At the r2SCAN+U level, AgZnNi2F8 (C2/m) shows a magnetization M of 0.00 μB/atom.
According to r²SCAN, Y6AgIn2 (P42/mnm) has a formation energy per atom of -0.34 eV/atom.
At the r2SCAN+rVV10 level, NaZnSbS3 (P21/m) shows an electron DOS mass mde of 0.65 m0, an effective density of states in the conduction band at 300 K of 1.3e+19 per cm³, an energy offset of the second conduction band from the first of 0.52 eV, an effective mass (holes) of 1.3 m0, a density-of-states mass md* for holes of 2.5 m0 and an effective density of states at the valence band edge at 300 K of 1e+20 per cm³.
At the r2SCAN+rVV10 level, C19H17N3 (P-1) shows an avg. Bader charge (C) of 0.10 e, an avg. Bader charge (H) of 0.06 e and an avg. Bader charge (N) of -0.97 e.